* the gas-phase dissociative ionization e⁻ + SnH3(OH) → SnH2(OH)⁺ + H + 2 e⁻: CCSD(T)//ωB97X-D3(BJ) (remark: not checked against measurements) thermodynamic threshold (T = 0 K) 10.64 eV
* gas-phase dissociative electron attachment e⁻ + SiH2MeCl → SiH2Cl⁻ + CH3: CCSD(T)//ωB97X-D3(BJ) (remark: not checked against measurements) thermodynamic threshold (T = 0 K) 2.02 eV
* gas-phase dissociative electron attachment e⁻ + Ru(C4H6)(CO)2 → Ru(CO)2⁻ + 1,3-C4H6, ligand: butadiene: PBE0-D3(BJ)//ωB97X-D3(BJ) (remark: not checked against measurements) thermodynamic threshold (T = 0 K) 1.35 eV
* gas-phase dissociative electron attachment e⁻ + c-C4H2F6 → C4HF6 (SMILES FC1(F)[CH]C(F)(F)C1(F)F) + H⁻, parent molecule: 1,1,2,2,3,3-hexafluorocyclobutane: r²SCAN-D4//ωB97X-D3(BJ) (remark: not checked against measurements) thermodynamic threshold (T = 0 K) 3.50 eV
* the gas-phase ion-pair formation e⁻ + GaOI → GaI⁺ + O⁻ + e⁻: r²SCAN-D4//ωB97X-D3(BJ) (remark: not checked against measurements) thermodynamic threshold (T = 0 K) 10.98 eV
* the gas-phase dissociative electron attachment e⁻ + SiCl3(OiPr) → SiCl3⁻ + OiPr: B2GP-PLYP-D3(BJ)//ωB97X-D3(BJ) (remark: not checked against measurements) thermodynamic threshold (T = 0 K) 2.29 eV
* dissociative electron ionisation of an isolated SiFBr2I molecule into SiFBr2⁺, atomic iodine and 2 outgoing electrons: ωB97M-V//ωB97X-D3(BJ) (remark: not checked against measurements) thermodynamic threshold (T = 0 K) 10.92 eV
* dissociative ionization of gaseous CH3CF2CH3 to CH3CF2⁺ + CH3 + 2e⁻ by electron impact, parent molecule: 2,2-difluoropropane: ωB97M-V//ωB97X-D3(BJ) thermodynamic threshold (T = 0 K) 11.71 eV